{"formula": "NaZn2AlTe4", "sg": "I-42m", "xc": "PBEsol", "m_e* [m0]": 0.13}
{"formula": "Ag₂SiTe₃", "sg": "No. 36", "xc": "PBEsol", "m_e* [m0]": 0.07}
{"formula": "SrCa₂O₃", "sg": "No. 164", "xc": "PBEsol", "m_e* [m0]": 0.53}
{"formula": "SrSnN₂O₈", "sg": "No. 12", "xc": "PBEsol", "m_e* [m0]": 0.64}
{"formula": "Zn₂HgSeTe₂", "sg": "No. 8", "xc": "r²SCAN+rVV10", "m_e* [m0]": 0.06}
{"formula": "Li4NBr", "sg": "R-3m", "xc": "LDA", "m_e* [m0]": 0.38}
{"formula": "Ba₆ZrSe₆S₂", "sg": "No. 139", "xc": "PBEsol", "m_e* [m0]": 0.57}
{"formula": "ordered Hf₀.₇₅Zr₀.₂₅O₂", "sg": "No. 1", "xc": "PBEsol", "m_e* [m0]": 1.84}
{"formula": "K2SCl4", "sg": "I4/mmm", "xc": "LAK", "remark": "doubtful", "m_e* [m0]": 0.74}
{"formula": "RbBa₂TaO₅", "sg": "No. 71", "xc": "TASK", "remark": "doubtful", "m_e* [m0]": 1.78}
{"formula": "Al2PAs", "sg": "Pmn21", "xc": "MS-B86bl", "remark": "doubtful", "m_e* [m0]": 0.32}
{"formula": "HfTi3Si2C6", "sg": "P3m1", "xc": "PBEsol", "remark": "doubtful", "m_e* [m0]": 0.71}
{"formula": "CaMgY₄O₈", "sg": "No. 38", "xc": "vdW-DF-cx", "m_e* [m0]": 0.89}
{"formula": "I4BrCl", "sg": "P1", "xc": "r²SCAN+D3(BJ)", "remark": "doubtful", "m_e* [m0]": 1.78}
{"formula": "LuAl₂GaN₄", "sg": "No. 25", "xc": "r2SCAN", "m_e* [m0]": 0.48}
{"formula": "Mg2BiSbO6", "sg": "R-3", "xc": "r²SCAN+D3(BJ)", "m_e* [m0]": 0.39}
{"formula": "ordered ZnSe₀.₅Te₀.₅", "sg": "No. 26", "xc": "PBEsol", "m_e* [m0]": 0.09}
{"formula": "LaGaSe₂", "sg": "No. 31", "xc": "PBEsol", "remark": "doubtful", "m_e* [m0]": 0.53}
{"formula": "Li2TaNb5O16", "sg": "P1", "xc": "r2SCAN", "m_e* [m0]": 1.53}
{"formula": "Lu3O4Br", "sg": "P4/mmm", "xc": "r²SCAN+D4", "m_e* [m0]": 0.37}
{"formula": "Cs₂SiCl₅Br", "sg": "No. 107", "xc": "PBEsol+D3", "m_e* [m0]": 0.59}
{"formula": "ordered W₀.₅Mo₀.₅Se₁.₂₅Te₀.₇₅", "sg": "No. 156", "xc": "r²SCAN+rVV10", "m_e* [m0]": 0.78}
{"formula": "ordered Sb₂Te₀.₅Se₂.₅", "sg": "No. 8", "xc": "AM05", "remark": "doubtful: the gap is so narrow that the bands may be inverted", "m_e* [m0]": 1.16}
{"formula": "Ca₄SnN₄", "sg": "No. 2", "xc": "r2SCAN", "m_e* [m0]": 0.30}
{"formula": "Mg₃O₂Se", "sg": "No. 71", "xc": "PBEsol+D3(BJ)", "m_e* [m0]": 0.23}
{"formula": "LiNbRhGa", "sg": "No. 216", "xc": "LDA", "m_e* [m0]": 0.25}
{"formula": "BaSrPb2O6", "sg": "I-42m", "xc": "AM05", "remark": "doubtful: the gap is so narrow that the bands may be inverted", "m_e* [m0]": 0.22}
{"formula": "Fr2MgH4", "sg": "I4/mmm", "xc": "SOGGA", "m_e* [m0]": 0.35}
{"formula": "NaLi₂Zr₃Rh₃Sn₃", "sg": "No. 44", "xc": "PBEsol", "remark": "doubtful", "m_e* [m0]": 2.35}
{"formula": "Ga₂BP₃", "sg": "No. 44", "xc": "HSE06", "m_e* [m0]": 0.33}
{"formula": "CsKPb2O3", "sg": "C2", "xc": "vdW-DF3-opt2", "m_e* [m0]": 0.51}
{"formula": "Al₂PBi", "sg": "No. 122", "xc": "mBEEF", "remark": "doubtful", "m_e* [m0]": 0.34}